Computed values

compound, symmetry, theory, remark, ΔE_f [eV/atom]
Sc3InO, #47, MACE-MPA-0 (machine-learned potential), -, -1.45
LaNbO4, I41/a, r2SCAN+D3(BJ), doubtful: it includes the strain energy of another functional's geometry, -3.44
Ta6C5, C2/m, vdW-DF3-opt2, -, -0.72
NiWSe4, P2/c, AM05, doubtful: it includes the strain energy of another functional's geometry, -0.18